Ti8Pt8Ge4Si3Sb in I-4m2 by r²SCAN → heat of formation -1.0 eV atom⁻¹
(013) Mg2Cu surface in Fddd by r²SCAN → surface energy 1.0 J m-2
zinc-blende MgSe in F-43m by the study of doping limits (r²SCAN, against HSE06's band edges) → Fermi-level limit for hole doping, measured upward from the top of the valence band 0.38 eV, E_CBM − E_pin for n-type doping -0.75 eV
(302) PtGeTe surface in P213 by r²SCAN → surface energy 1.0 J m-2